At the rev-vdW-DF2//r²SCAN+rVV10 level, the etch step (*C)2(*CH)CH + O(g) → (*C)2(*CH)C• + OH(g) (O• taking H) on hydrogen-terminated diamond(100) (2×1), a single H on every dimer atom (1.01 nm^2 surface supercell) (remark: not checked against measurements; other bonds change too) shows an energy of reaction between the separated reactants and the separated products of -0.10 eV, an energy of the adsorbed products relative to the separated reactants, before desorption of -1.30 eV and a desorption energy of the product molecule of 1.20 eV.
At the r2SCAN level, Sc on Ga's site next to interstitial N in wurtzite GaN (space group P63mc) (in its lowest form at each charge) (remark: not checked against measurements) shows a lowest diagonal component of the elastic dipole tensor in its principal axes, for charge state -1 and a Fermi level at the valence band edge (positive if it swells the crystal) of 14.3 eV, an intermediate principal value of the force dipole tensor (elastic dipole, positive for dilation of the crystal) in the -1 charge state, EF at the valence band top of 17.1 eV and a largest principal value of the elastic dipole tensor in charge state -1 with the Fermi level at the VBM (positive for lattice expansion) of 29.1 eV.
According to r2SCAN, a Zn atom (bonded to 4 O; 2.61 Å from the defect) at an O vacancy holding two H (charge 0; as two H on metals; the missing O was bonded to 2 In and 2 Zn; nearest metals Zn at 2.1 Å, Zn at 2.1 Å, In at 2.2 Å, In at 2.8 Å and Zn at 3.2 Å) in amorphous In-Zn mixed oxide with a molar In-to-Zn ratio of 1:5 (remark: such values missed their lab check; a learned potential made the glass) has a ⁶⁷Zn NMR quadrupolar coupling parameter C_Q of 26.0 MHz and an asymmetry parameter of the nuclear quadrupole interaction of 0.61.
At the LAK on r²SCAN geometries level, an O atom (bonded to 1 In, 1 Ga and 2 Zn; 2.99 Å from the defect) at interstitial H (charge +1; as a hydroxyl; nearest metals Zn at 2.4 Å, Zn at 2.4 Å, Zn at 2.5 Å, In at 2.7 Å and Zn at 2.8 Å) in amorphous In-Ga-Zn oxide (In:Ga:Zn = 1:1:2) (remark: such values missed their lab check; a learned potential made the glass; includes a lasting rearrangement of the glass; the sign means little, as η is near 1) shows a ¹⁷O C_Q of 1.37 MHz.